Q: What does r²SCAN give for monoclinic La3AlCrS7 [P2_1]?
A: The formation enthalpy is -2.03 eV atom⁻¹.

Q: What does r²SCAN give for stannite-type Cu2ZnSiSe4?
A: The formation enthalpy is -0.49 eV atom⁻¹.

Task: estimate the r2SCAN+U result for CaMgNiF6 [P-31c].
Answer: formation enthalpy -3.45 eV atom⁻¹

Task: estimate the r²SCAN result for CuV2S4 [Fd-3m].
Answer: formation enthalpy -1.00 eV atom⁻¹

Q: What does r2SCAN+U give for trigonal YCrSbO6 [P-31c]?
A: The formation enthalpy is -2.46 eV atom⁻¹.

Q: What does r2SCAN+rVV10 give for tetragonal Ag2HgSnS4 [I-42m]?
A: The formation enthalpy is -0.29 eV atom⁻¹.

Q: What does r²SCAN give for monoclinic CaNb4O8 [Cm]?
A: The formation enthalpy is -2.88 eV atom⁻¹.

Q: What does r²SCAN give for Ruddlesden–Popper SrDy2Al2O7?
A: The formation enthalpy is -3.58 eV atom⁻¹.

Q: What does r²SCAN give for LuGaO3 [P63/mmc]?
A: The formation enthalpy is -2.97 eV atom⁻¹.

Task: estimate the r²SCAN result for trigonal SnB2O3F2 [P31m].
Answer: formation enthalpy -2.52 eV atom⁻¹

Q: What does r²SCAN give for cubic Rb2NaRhF6 [Fm-3m]?
A: The formation enthalpy is -2.66 eV atom⁻¹.

Task: estimate the r2SCAN+rVV10 result for Sr8P5F [I-4].
Answer: formation enthalpy -1.56 eV atom⁻¹

Q: What does r²SCAN give for Ba4Ti3O10 [I4/mmm]?
A: The formation enthalpy is -3.35 eV atom⁻¹.

Task: estimate the r2SCAN+U result for Ca2TaMoO6 [C2/m].
Answer: formation enthalpy -3.07 eV atom⁻¹

Q: What does r2SCAN+rVV10 give for hexagonal Ba4OCl6 [P6_3mc]?
A: The formation enthalpy is -3.05 eV atom⁻¹.

Q: What does r²SCAN give for orthorhombic HgCrO4 [Cmcm]?
A: The formation enthalpy is -1.32 eV atom⁻¹.

Q: What does r2SCAN+rVV10 give for Ag2SiTe3 [Cmc21]?
A: The formation enthalpy is -0.06 eV atom⁻¹.

Q: What does r²SCAN give for C15 TiCo2 [Fd-3m]?
A: The formation enthalpy is -0.22 eV atom⁻¹.

Q: What does r2SCAN+rVV10 give for hexagonal W2MoTe2Se4 [P-6m2]?
A: The formation enthalpy is -0.47 eV atom⁻¹.

Task: estimate the r2SCAN+U result for Sr4V3O10 [Immm].
Answer: formation enthalpy -2.97 eV atom⁻¹

Q: What does r2SCAN+rVV10 give for monoclinic Cu2ZrTe3 [C2/m]?
A: The formation enthalpy is -0.60 eV atom⁻¹.

Task: estimate the r²SCAN result for orthorhombic AgScSnS4 [Imma].
Answer: formation enthalpy -1.04 eV atom⁻¹

Task: estimate the r2SCAN+rVV10 result for monoclinic AsTeSe [C2/m].
Answer: formation enthalpy -0.04 eV atom⁻¹

Q: What does r2SCAN+U give for monoclinic KFeCr2O8 [C2/m]?
A: The formation enthalpy is -1.80 eV atom⁻¹.